Computed values

We ran GW (G0W0 from PBE) on Al3P2Sb [Imm2, no. 44] and found that its calculated smallest direct gap is 1.459 eV.

When zinc-blende indium(III) antimonide [F-43m, no. 216] is calculated with HSE06+D3(BJ)-ATM+SOC, the calculated smallest direct gap is 0.154 eV. Measurements on it find a band gap of 0.18 eV (zincblende, 298 K).

We ran DFT (LDA) on GeO2 [P6222] (on the lattice of TiO2) and found that its calculated smallest direct gap is 1.379 eV. Measurements on unstrained GeO2 (rutile, P42/mnm) find a band gap of 4.68 eV.

We ran r2SCANh on Sc2AlN3 [Immm] (+1.5% biaxial strain in the (001) plane) and found that its calculated smallest direct gap is 2.849 eV.